According to r²SCAN ΔSCF on r²SCAN+rVV10 geometries, a C atom (bonded to H and 2 C; one of 2 alike) of intact adsorbed benzotriazole on clean Si(100)-p(2×2) surface with asymmetric dimers (coverage 0.85 per nm²) (remark: not checked against measurements) has an initial-state part of the C 1s shift (relative to C bonded to H and 2 C in gaseous benzotriazole, 1.38 and 1.39 Å from its heavy neighbours) of 1.22 eV.